Computed values

Pb2TiSnO6 [P4mm], (001) in-plane biaxial strain of +2%, no out-of-plane cell relaxation
functional: GGA-PBEsol
energy relative to the unstrained cell: 10.19 meV/atom
mean in-plane stress, positive in tension: 6.325 GPa

MgAl2S2Se2 [R-3m], -1.6% equibiaxial strain in (0001)
functional: MACE-MPA-0+D3(BJ) (machine-learned potential)
energy relative to the unstrained cell: 4.397 meV/atom
mean in-plane stress, positive in tension: -2.036 GPa

TlAlF4 (thallium tetrafluoroaluminate) [P4/mmm], uniaxially strained by +3% along [001], zero transverse strain
functional: LDA
energy relative to the unstrained cell: 3.357 meV/atom
uniaxial stress, positive in tension: 2.711 GPa

C (carbon) [Fd-3m], +1% equibiaxial strain in (001)
functional: LDA
energy relative to the unstrained cell: 3.808 meV/atom
mean in-plane stress, positive in tension: 10.94 GPa